{"compound": "RuRh2Ga3", "space_group": "P4/mmm", "system": "(110) surface, 8.5 Å film", "method": "r²SCAN+D3(BJ)", "average DOS within approximately ±0.2 eV of the Fermi level [states/eV per atom]": 0.504}
{"compound": "ZrInTe", "space_group": "I4/mmm", "method": "DFT-HSE06", "average DOS within approximately ±0.2 eV of the Fermi level [states/eV per atom]": 0.383}